Calculated properties

According to LAK on r²SCAN geometries, an In atom (bonded to 6 O; 3.83 Å from the defect) at an O vacancy holding one H (charge -1; as H on metal; the missing O was bonded to 2 In and 1 Ga; nearest metals Zn at 1.7 Å, In at 2.0 Å, In at 2.5 Å, Zn at 3.0 Å and Ga at 3.5 Å) in a-InGaZnO4 cooled at a rate of 270 × 10¹² K/s (remark: such values missed their lab check, which had only other elements; a learned potential made the glass; it may ionize in a larger cell; metals trap two of the electrons, and in HSE06 such forms are almost never as stable as charge +1) has a ¹¹⁵In NQCC (C_Q) of 257 MHz.